aminated monoclinic HfO2(001), with 3.8 bridging NH2 and 3.8 bridging OH per nm², surface Hf atom (bonded to 6 O, and to O of the adsorbate; 1.6 Å below the adsorbate-free surface's top heavy atom) beside reacted CoCp(CO)2 (turned into C7H7CoNO2 (with NH2 from the slab, on Hf)), coverage 0.95 per nm² | r2SCAN+rVV10 (remark: the surface is metastable, as it has a lower form; other products may be lower) | shortest Hf–O bond length 1.99 angstrom | largest bond length d(Hf–O) 2.22 angstrom | hafnium–oxygen bond distance to the adsorbate 2.27 angstrom
a-SiO2 capped with 2.1 trimethylsiloxy and 2.1 OH groups per nm², Hf atom (in C4H13HfO4; bonded to 4 O, and to 2 O of the surface) of reacted Hf(OMe)4 (turned into C4H13HfO4 (with H from the slab, on O)), surface coverage 0.69 nm⁻² | r2SCAN+rVV10 (remark: one small patch, and a learned potential made the glass; the surface is metastable, as it has a lower form; other products may be lower) | shortest Hf–O bond length 1.93 angstrom | largest bond length d(Hf–O) 2.37 angstrom | minimum adsorbate–substrate bond length d(Hf–O) 2.08 angstrom | max. Hf-O bond length (adsorbate-substrate) 2.43 angstrom | height above the topmost non-hydrogen atom of the adsorbate-free surface -1.9 angstrom